Computed values

Calculations on substitutional Ru on the Ti site in rutile TiO2 (charge +2, spin 1, about C2 symmetry, nucleus: Ru with 6 O at 1.80 to 2.07 Å, part of the defect and with the most spin) with r2SCAN on HSE06 geometries (remark: not checked against measurements) yield a ¹⁰¹Ru quadrupole coupling constant C_Q of 129 MHz.